1. TiHfSrBaO6 (Pmm2): DFT (PBE) (remark: doubtful) hole mass (harmonic mean over directions) 1.288 m_e
2. AuBr (P42/ncm), -2.25% uniaxial strain along [100]: r²SCAN+rVV10 (remark: doubtful) hole mass (harmonic mean over directions) 0.709 m_e
3. ordered Ge0.5Si2.5N4 (I-4), +3% biaxial strain in the (100) plane: r2SCAN meta-GGA (remark: doubtful) hole mass (harmonic mean over directions) 1.371 m_e
4. ScGe2SbTe5 (P3m1), +1% uniaxial strain along [11-20], other dimensions held: PBE+D2 hole mass (harmonic mean over directions) 0.130 m_e
5. AgLiTa2O6 (Cmmm), at 6 GPa: vdW-DF hole mass (harmonic mean over directions) 0.842 m_e
6. NbK3O8 (I-42m): DFT (PBEsol) hole mass (harmonic mean over directions) 3.478 m_e
7. gamma-cuprous bromide (F-43m): DFT-LDA hole mass (harmonic mean over directions) 0.315 m_e; vs experimental value: hole mass = 1.4 m_e
8. Zr2ScKO6 (P4/mmm): r2SCAN meta-GGA hole mass (harmonic mean over directions) 1.306 m_e
9. La3Cs3Si2Cl4 (Cc): DFT (PBE) hole mass (harmonic mean over directions) 2.195 m_e, shear modulus (Hill average) 7.21 GPa, Young's modulus (Hill average) 19.04 GPa
10. NbGaC2 (P6_3mc), +3% biaxial strain in the (11-20) plane: DFT (PBEsol) (remark: doubtful: the gap is so narrow that the bands may be inverted) hole mass (harmonic mean over directions) 0.857 m_e
11. TiZrBa2O6 (P4/mmm), -0.75% biaxial strain in the (001) plane: DFT (PBE) (remark: doubtful) hole mass (harmonic mean over directions) 1.299 m_e
12. SnSiO4 (P21), at 3 GPa: DFT (PBE) hole mass (harmonic mean over directions) 4.535 m_e
13. ordered In0.75Ga0.25H3 (R-3m): r2SCAN meta-GGA hole mass (harmonic mean over directions) 0.390 m_e, shear modulus (Hill average) 24.14 GPa, Young's modulus (Hill average) 57.08 GPa, elastic constant C11 64.64 GPa, elastic constant C12 14.25 GPa
14. SnNiI6 (R3): rev-vdW-DF2 (remark: doubtful) hole mass (harmonic mean over directions) 0.973 m_e
15. Mg2Zn3O5 (Imm2), -0.5% biaxial strain in the (001) plane: DFT-LDA hole mass (harmonic mean over directions) 1.177 m_e
16. AlGa2P3 (I-4m2), on the lattice of Ga2AlAs3: rSCAN hole mass (harmonic mean over directions) 0.229 m_e
17. tantalum(V) oxide (Ta2O5) (Cm), +4.5% shear strain between [010] and [001]: r2SCAN meta-GGA (remark: doubtful) hole mass (harmonic mean over directions) 2.360 m_e
18. cubic Cs3Sb (Fm-3m): DFT-LDA hole mass (harmonic mean over directions) 0.564 m_e
19. calcite-type scandium borate, +2% biaxial strain in the (11-20) plane: vdW-DF-cx hole mass (harmonic mean over directions) 1.633 m_e
20. Li2TaSbO6 (R3): DFT-LDA hole mass (harmonic mean over directions) 1.956 m_e
21. AlInSc3N5 (Cm), +1.2% biaxial strain in the (100) plane: DFT (PBEsol) hole mass (harmonic mean over directions) 0.468 m_e
22. thallium lead iodide (TlPbI3) (Cmcm), +3% shear strain between [001] and [100]: DFT (PBEsol) hole mass (harmonic mean over directions) 0.818 m_e
23. CuLaS2 (P2_1/c), +2% uniaxial strain along [010], other dimensions held: DFT (PBEsol) hole mass (harmonic mean over directions) 0.456 m_e, energy relative to the unstrained cell 3.539 meV/atom, uniaxial stress, positive in tension 2.914 GPa
24. ZrCl4 (P2/c), -3% uniaxial strain along [100], other dimensions held: DFT-LDA (remark: doubtful) hole mass (harmonic mean over directions) 1.610 m_e
25. ZrLi2TeO6 (R3), -0.8% biaxial strain in the (0001) plane: LDA+SOC (remark: doubtful) hole mass (harmonic mean over directions) 2.458 m_e
26. La2YScO6 (P3m1): DFT (PBE) hole mass (harmonic mean over directions) 2.685 m_e
27. CaCdCl4 (C2/m): PBEsol+D3 (remark: doubtful) hole mass (harmonic mean over directions) 2.019 m_e
28. HfZrTi2O8 (C222), +1.5% biaxial strain in the (001) plane: DFT (PBE) (remark: doubtful) hole mass (harmonic mean over directions) 3.043 m_e
29. Pb2Sn2SSe3 (Pm): rev-vdW-DF2 hole mass (harmonic mean over directions) 0.350 m_e
30. Al2PAs (P3m1): DFT-LDA hole mass (harmonic mean over directions) 0.333 m_e
31. Ga2NBr (P-6m2): r2SCAN meta-GGA hole mass (harmonic mean over directions) 1.302 m_e
32. Al2BiLaO6 (P4/nbm): DFT-LDA hole mass (harmonic mean over directions) 1.040 m_e, energy relative to the I-42m order 3.810 meV/atom